Simulation summary

compound, symmetry, system, functional, remark, ¹⁸³W Fermi contact coupling a_iso [MHz]
hafnium zirconate, Pc, "Al_Hf-W_Hf, polar orthorhombic phase, Hf and Zr in alternate (001) planes, charge -1, spin 1, about C1 symmetry, nucleus: W with 7 O at 1.98 to 2.31 Å, part of the defect and with the most spin", hybrid DFT (HSE06), "transition-metal guests' couplings missed their lab check; much of the isotropic part may be the PAW potential's error; the PAW potential made test molecules' isotropic parts too large; the orbital term is left out, and may be large; the isotropic part lacks core polarization; in a test radical the isotropic part was over 25% off the all-electron value", -184
m-hafnium dioxide, -, "W_Hf-Va_O, charge +1, spin 1/2, on the O site with 4 Hf at a mean 2.20 Å, about C1 symmetry, nucleus: W with 6 O at 1.94 to 2.21 Å, part of the defect and with the most spin", hybrid DFT (HSE06), "transition-metal guests' couplings missed their lab check; much of the isotropic part may be the PAW potential's error; the PAW potential made test molecules' isotropic parts too large; the orbital term is left out, and may be large; the isotropic part lacks core polarization; in a test radical the isotropic part was over 25% off the all-electron value", -145